{"compound": "Si2H6 on clean Cu(100)", "system": "molecularly adsorbed at 0.99 per nm²", "method": "rev-vdW-DF2", "remark": "at best metastable, as a reacted form is lower in r2SCAN+rVV10", "d_min(Si_ads-Cu_surf) [Å]": 2.36}